DFT results

low-density non-crystalline InGaZnO₄ (mass density 5.53 g/cm³), H atom (of a hydroxyl; nearest O at 0.988 and 1.81 Å; its O has In at 2.06 Å (which has 5 O), In at 2.10 Å (6 O)) at interstitial H (charge +1; as a hydroxyl; nearest metals In at 2.6 Å, In at 2.6 Å, Ga at 2.8 Å, Zn at 3.1 Å and In at 3.1 Å) by r2SCAN (remark: such values missed their lab check, which had only other elements; a learned potential made the glass; includes a lasting rearrangement of the glass) → ²H quadrupolar coupling constant (C_Q) 0.224 MHz, asymmetry parameter η of the electric field gradient tensor 0.07